r2SCAN+SOC run on CsCl-type RuSi (space group Pm-3m), Au substituting for Si, 1 in 16 finished: electronic DOS in a window of about ±0.4 eV centered on the Fermi energy = 0.222 states/eV per atom
HSE12s run on trigonal Zr10Si7 (space group P-31m, trigonal), tungsten at the zirconium position (site 1 of 3), 1 out of 30 finished: electronic DOS in a window of about ±0.4 eV centered on the Fermi energy = 0.425 states/eV per atom
DFT (LDA) run on tetragonal MnB (space group I4_1/amd, tetragonal) finished: electronic DOS in a window of about ±0.4 eV centered on the Fermi energy = 0.799 states/eV per atom, near-EF spin polarization = 29.94 %, max. atomic spin moment ms = 1.570 Bohr magnetons
optB86b-vdW+U run on U2Cu2As3O (space group P4/nmm) finished: electronic DOS in a window of about ±0.4 eV centered on the Fermi energy = 0.506 states/eV per atom, near-EF spin polarization = 79.66 %, max. atomic spin moment ms = 2.599 Bohr magnetons
BLYP run on tetragonal BaAg6P2 (space group P4/mmm, tetragonal), potassium at the barium position, 1 out of 4 finished: electronic DOS in a window of about ±0.4 eV centered on the Fermi energy = 0.309 states/eV per atom
DFT-HSE06 run on C11b MoGe2, silver at the germanium position, 1 out of 18 finished: electronic DOS in a window of about ±0.4 eV centered on the Fermi energy = 0.307 states/eV per atom
DFT-HSE06 run on triclinic Ca2Zn2Bi3 (space group P-1, triclinic), indium at the bismuth position (next to 1 Bi, 6 Ca and 1 Zn), 1 out of 12 finished: electronic DOS in a window of about ±0.4 eV centered on the Fermi energy = 0.136 states/eV per atom
vdW-DF2 run on monoclinic Hf2ZrV2Se10 (space group C2/m, monoclinic) finished: electronic DOS in a window of about ±0.4 eV centered on the Fermi energy = 0.489 states/eV per atom, near-EF spin polarization = 69.85 %, max. atomic spin moment ms = 1.348 Bohr magnetons
r2SCAN+SOC run on Cu2CdSiTe4 (space group Aem2) finished: electronic DOS in a window of about ±0.4 eV centered on the Fermi energy = 0.224 states/eV per atom
r2SCAN+SOC run on orthorhombic Mg5Y3 (space group Cmmm, orthorhombic), neutral magnesium self-interstitial, 32-atom supercell finished: electronic DOS in a window of about ±0.4 eV centered on the Fermi energy = 0.717 states/eV per atom
r2SCAN+SOC run on tetragonal Ta2WSi2 (space group P4/mbm, tetragonal), neutral tantalum vacancy defect, 30-atom supercell finished: electronic DOS in a window of about ±0.4 eV centered on the Fermi energy = 0.466 states/eV per atom
MVS run on tetragonal La2Cu3Ga4Al (space group P-4m2, tetragonal), neutral antisite lanthanum on the gallium sublattice (site 1 of 3), 30-atom supercell finished: electronic DOS in a window of about ±0.4 eV centered on the Fermi energy = 0.411 states/eV per atom